Ti6O (P-31m), +2% uniaxial strain along [11-20] | optB86b-vdW | electronic density of states near the Fermi level (within about 0.2 eV) 0.819 states/eV per atom
ordered Cd0.5Mg0.5Te (No. 123) | TM | electronic density of states near the Fermi level (within about 0.2 eV) 0.287 states/eV per atom | ⟨v_F⟩ 3.846 10⁵ m/s
AuPdAgLa (No. 47) | DFT-HSE06 | electronic density of states near the Fermi level (within about 0.2 eV) 0.387 states/eV per atom | ⟨v_F⟩ 7.013 10⁵ m/s
AuPtRuV (No. 47), +3% (100) biaxial strain | r2SCAN+D3(BJ)-ATM (remark: doubtful) | electronic density of states near the Fermi level (within about 0.2 eV) 0.734 states/eV per atom | ⟨v_F⟩ 3.184 10⁵ m/s | spin polarisation near the Fermi level 75.69 % | maximum site-projected spin moment 1.677 μB | E_strain 20.68 meV atom⁻¹ | average in-plane normal stress (+ tensile, − compressive) 6.928 GPa